{"compound": "In4AlN2As3", "space_group": "P1", "method": "GGA-PBEsol", "N(E) within ~0.4 eV of E_F [states/eV per atom]": 0.133}
{"compound": "Cd2HgSe5Zn2", "space_group": "R3m", "method": "Stillinger-Weber (force field)", "lowest optical phonon frequency at Γ (imaginary shown as negative) [cm⁻¹]": 34.77}
{"compound": "Ga5Mn2Ti(100)", "space_group": "I4/mmm", "system": "7.6 Å thick layer", "method": "r²SCAN", "remark": "doubtful", "workfunction [eV]": 4.4}
{"compound": "In4PdSr", "space_group": "P2_1/m", "system": "Ni(Pd), sublattice concentration 1/4", "method": "r²SCAN+rVV10", "N(E) within ~0.4 eV of E_F [states/eV per atom]": 0.368}
{"compound": "Sc6Au5Ga", "space_group": "Cmmm", "system": "(010) surface, 21.4 Å film", "method": "HISS", "workfunction [eV]": 3.9}
{"compound": "Pb3S2Se", "space_group": "P21/m", "method": "WC", "remark": "doubtful", "harmonic mean of the directional hole effective masses [m_0]": 0.119}
{"compound": "AsGa8N2P3Sb2", "space_group": "C2", "method": "PET-MAD-S 1.6 (machine-learned potential)", "transverse acoustic velocity v_T in polycrystalline form [km/s]": 3.115, "θ_D from the mean sound velocity [K]": 382.0}
{"compound": "AgCF3O3S", "space_group": "R-3", "method": "PBEsol+D3(BJ)", "effective mass of electrons [m_0]": 1.50}
{"compound": "Mg5Pt2", "space_group": "C2/c", "method": "r²SCAN", "shortest interatomic distance d_min [angstrom]": 2.659}
{"compound": "CuGaGe", "space_group": "F-43m", "system": "Al substituting for Ga, 1 in 8", "method": "HSE", "N(E) within ~0.4 eV of E_F [states/eV per atom]": 0.294}
{"compound": "Al9CoMo2", "space_group": "P1", "system": "neutral V(Al) (site 5 of 5), relative to the pure elements, supercell of 36 atoms", "method": "r²SCAN", "formation energy E_f [eV]": 2.2}
{"compound": "ClHK2O", "space_group": "P2_1/m", "method": "GGA-PBEsol", "effective mass of electrons [m_0]": 0.45}
{"compound": "O′3-type Co2Na3O6Sb(010)", "system": "4.5 Å thick layer", "method": "HISS", "remark": "doubtful: the result may owe much to the strain of another method's geometry", "electron affinity χ [eV]": 1.8}
{"compound": "AsCu2NiS4(100)", "space_group": "I-42m", "system": "13.0 Å thick layer", "method": "r²SCAN", "calculated band gap [eV]": 0.0}
{"compound": "BaO4Pb3", "space_group": "Pm", "method": "HSE06+D3", "mean nearest-neighbour (NN) distance of lead for a coordination number of 4 [angstrom]": 2.349, "mean nearest-neighbour (NN) distance of barium for a coordination number of 4 [angstrom]": 2.689}
{"compound": "N2ScY", "space_group": "Pmm2", "method": "HSE", "calculated largest E_g near the Fermi energy [eV]": 1.067, "calculated electronic gap between occupied and empty levels [eV]": 1.067}